DFT results

## copper (No. 225), Mn_Cu–F_Cu defect pair, 108-site supercell, 4.59 Å apart, on lattice sites 4.37 Å apart, sharing no host neighbours
r²SCAN results
remark: this method missed its lab check on indium's pairs in Cu and Ag
binding energy (positive if they attract): 0.015 eV